First-principles data

With N12, we obtain for the (10$\bar{1}$0) surface plane of La$_{2}$CrAl$_{3}$ (P6$_{3}$/mmc, No. 194) (14.8 Å thin film) a magnetization M of 0.47 μB per atom. Calculations on the (10$\bar{1}$0) surface plane of 2H-CuAlO$_{2}$ (4.9 Å thin film) with BEEF-vdW (remark: doubtful: it includes the strain energy of another functional's geometry) yield a surface energy γ of 0.89 J/m^2. Calculations on Sr4PSbCl2 (P2/m) with hybrid DFT (HSE06) yield a K$_{0}$ of 27 GPa. Calculations on the (101) surface plane of Rb$_{2}$PoCl$_{6}$ (I4/m, No. 87) (17.9 Å thin film) with HSEsol yield a calculated direct gap E$_{g}$,dir of 4.358 eV. Calculations on a neutral vacant nitrogen site (site 1 of 4) in Sc$_{3}$InN$_{4}$ (Cmmm, No. 65) (relative to the pure elements, supercell of 32 atoms) with DFT (PBEsol) yield a ΔE$_{f}$ of 2.32 eV. With DFT-LDA, we obtain for hexagonal TiB$_{2}$ a density of states within about 0.4 eV of the Fermi energy of 0.145 states/eV per atom. With HSE12s, we obtain for Zr$_{2}$PdAu$_{3}$ (P4mm, No. 99) a density of states within about 0.4 eV of the Fermi energy of 0.301 states/eV per atom. Calculations on the (0001) surface of V2Mo2Al3 (R-3m) (18.4 Å film) with PBEsol+SOC yield a density of states within about 0.2 eV of the Fermi energy of 0.790 states/eV per atom. Calculations on rhenium incorporated on the tungsten sublattice in WO$_{3}$ (P4/nmm, No. 129) (1 out of 8) with DFT (PBEsol) (remark: doubtful: two programs disagree under PBEsol) yield an energy of substitution of 2.37 eV. With HSEsol, we obtain for the (110) surface of Ag5Al2 (I4/mmm) (6.5 Å film) (remark: doubtful) a density of states within about 0.2 eV of the Fermi energy of 0.230 states/eV per atom. With BEEF-vdW, we obtain for the (001) surface plane of Nb$_{6}$Mo$_{5}$Cu (Immm, No. 71) (6.7 Å thin film) (remark: doubtful: it includes the strain energy of another functional's geometry) a surface energy γ of 2.79 J/m^2. Calculations on iridium incorporated on the silicon sublattice in Y$_{5}$Si$_{3}$ (P6$_{3}$/mcm, No. 193) (1 out of 12) with DFT (r2SCAN) yield a density of states within about 0.4 eV of the Fermi energy of 0.604 states/eV per atom.